monoclinic VSn2Se6 in C2/m, #12, under uniaxial strain of +3% in the [010] direction, other dimensions fixed; r2SCAN+D3(BJ); density of states N(E) averaged over approximately E_F ± 0.2 eV 0.326 states/eV per atom; spin polarization near the Fermi level 74.91 %; maximum site-projected spin moment 1.433 μ_B; E_strain 6.313 meV per atom; σ (uniaxial, tension positive) 2.820 GPa
NiGe in I4/mmm; SCAN; density of states N(E) averaged over approximately E_F ± 0.2 eV 0.432 states/eV per atom; average electron speed at the Fermi level 6.136 10⁵ m/s
Nb2MoRu in P4/mmm; DFT-PBEsol; density of states N(E) averaged over approximately E_F ± 0.2 eV 0.498 states/eV per atom; average electron speed at the Fermi level 3.749 10⁵ m/s
hexagonal Au2In in P63/mmc, #194; sX-LDA; density of states N(E) averaged over approximately E_F ± 0.2 eV 0.205 states/eV per atom
hexagonal W2AlC in P63/mmc, #194; DFT (r2SCAN); density of states N(E) averaged over approximately E_F ± 0.2 eV 0.599 states/eV per atom; Voigt–Reuss–Hill shear modulus 102.8 GPa; aggregate Young's modulus Y (VRH) 266.8 GPa; c11 320.4 GPa; c12 98.56 GPa; c13 213.9 GPa
cubic YPo in Fm-3m, #225; DFT-PBEsol; density of states N(E) averaged over approximately E_F ± 0.2 eV 0.644 states/eV per atom; average electron speed at the Fermi level 7.137 10⁵ m/s
CdSiN2 in P-6m2; rev-vdW-DF2; density of states N(E) averaged over approximately E_F ± 0.2 eV 0.527 states/eV per atom; average electron speed at the Fermi level 3.468 10⁵ m/s
hexagonal TaMoC2 in P-6m2, #187, shear strain of +6.75% between the [0001] and [11-20] directions; LAK; density of states N(E) averaged over approximately E_F ± 0.2 eV 0.478 states/eV per atom; average electron speed at the Fermi level 3.847 10⁵ m/s
tetragonal Mn2C in I4/mcm, #140; DFT-PBEsol; density of states N(E) averaged over approximately E_F ± 0.2 eV 0.991 states/eV per atom; spin polarization near the Fermi level -7.60 %; maximum site-projected spin moment 0.288 μ_B
cubic Na2LiNiH6 in Fm-3m, #225; v2-sregTM; density of states N(E) averaged over approximately E_F ± 0.2 eV 0.256 states/eV per atom
PtAg3 in Pm-3m, at 8 GPa; M11-L (remark: doubtful: the k-mesh, or the interpolation on it, may be too coarse); density of states N(E) averaged over approximately E_F ± 0.2 eV 0.226 states/eV per atom; average electron speed at the Fermi level 10.50 10⁵ m/s
orthorhombic Ge2Te2Se in Cmc21, #36; DFT-PBEsol; density of states N(E) averaged over approximately E_F ± 0.2 eV 0.440 states/eV per atom
NiAs-type niobium monosulfide in P63/mmc, #194, at 5 GPa; hybrid DFT (HSE06); density of states N(E) averaged over approximately E_F ± 0.2 eV 0.524 states/eV per atom; average electron speed at the Fermi level 6.735 10⁵ m/s
tetragonal MgGeBi2 in P4/mmm, #123; MS-B86bl (remark: doubtful); density of states N(E) averaged over approximately E_F ± 0.2 eV 0.493 states/eV per atom; average electron speed at the Fermi level 9.332 10⁵ m/s
tetragonal Y4ZrN5 in I4/m, #87; r2SCAN+SOC; density of states N(E) averaged over approximately E_F ± 0.2 eV 0.143 states/eV per atom
tetragonal Ta4AlW5 in P4/mmm, #123, -2.4% equibiaxial strain in (100); DFT-PBEsol; density of states N(E) averaged over approximately E_F ± 0.2 eV 0.669 states/eV per atom; E_strain 23.75 meV per atom; mean biaxial stress (tension positive) -10.31 GPa
tetragonal Ni5TiS2 in I4/mmm, #139; DFT (LDA); density of states N(E) averaged over approximately E_F ± 0.2 eV 0.630 states/eV per atom
In5N2P2Sb in I-4m2; DFT (LDA); density of states N(E) averaged over approximately E_F ± 0.2 eV 0.178 states/eV per atom
tetragonal Pd6AuLi in P4/mmm, #123; DFT (r2SCAN); density of states N(E) averaged over approximately E_F ± 0.2 eV 0.964 states/eV per atom; Voigt–Reuss–Hill shear modulus 45.07 GPa; aggregate Young's modulus Y (VRH) 123.2 GPa; c11 190.0 GPa; c12 139.3 GPa; c13 135.4 GPa
Zr2AlO in P63/mmc; hybrid DFT (HSE06); density of states N(E) averaged over approximately E_F ± 0.2 eV 0.429 states/eV per atom; Voigt–Reuss–Hill shear modulus 93.35 GPa; aggregate Young's modulus Y (VRH) 232.7 GPa; c11 267.8 GPa; c12 73.58 GPa; c13 112.5 GPa
tetragonal Mn2FeSn in P4/mmm, #123; DFT-PBEsol; density of states N(E) averaged over approximately E_F ± 0.2 eV 0.804 states/eV per atom; average electron speed at the Fermi level 2.243 10⁵ m/s; spin polarization near the Fermi level 0.82 %; maximum site-projected spin moment 2.180 μ_B; E_MAE (easy axis > 0) 0.040 meV per atom; MAE density (easy axis if positive) 0.485 MJ/m³
tetragonal V5Se2 in I4/mmm, #139, shear strain of +4.5% between the [100] and [001] directions; HSE12; density of states N(E) averaged over approximately E_F ± 0.2 eV 0.451 states/eV per atom
Sc4CoCu3 in P4/mmm, -3.6% biaxial strain in the (001) plane, other dimensions held; DFT (r2SCAN); density of states N(E) averaged over approximately E_F ± 0.2 eV 0.621 states/eV per atom; spin polarization near the Fermi level 3.37 %; local orbital moment on the most magnetic species 0.028 μ_B; mean biaxial stress (tension positive) -8.950 GPa
tetragonal TiFe2Al in P4/mmm, #123, -1.5% equibiaxial strain in (100); DFT-PBEsol; density of states N(E) averaged over approximately E_F ± 0.2 eV 1.108 states/eV per atom; average electron speed at the Fermi level 1.996 10⁵ m/s; spin polarization near the Fermi level -46.47 %; maximum site-projected spin moment 0.340 μ_B; E_strain 6.232 meV per atom; mean biaxial stress (tension positive) -5.713 GPa